Formula  Symmetry  System  Functional  Mean electron mass [electron masses]
MoSeTe  P-3m1, no. 164  atomically thin sheet, 3 layers  LDA  0.60
GaInSSe  P63mc, no. 186  -  r2SCAN+D3(BJ)  0.16
InScZnO4  R3m  -  PBE  0.27
Ba2Se3S  Pc  -  LDA  0.19
PbSSnTe  R3m, no. 160  -  GLLB-SC  0.16
AlInGaAs3  Cc  -  PBEsol  0.04
NaLiCu2TiSe4  P-42m  -  LDA  1.24
Br3Cd2Cl  Fmm2, no. 42  -  PBE+D3(BJ)  0.32
InN6Sc5  C2/m, no. 12  -  r²SCAN  0.31
Mg2PbO4  Fd-3m  -  PBE+D3(BJ)  0.17
CsI6PtRb  F-43m, no. 216  -  r²SCAN  0.38
lead bromide  Pnma, no. 62  atomically thin sheet, 1 layer  LDA  0.31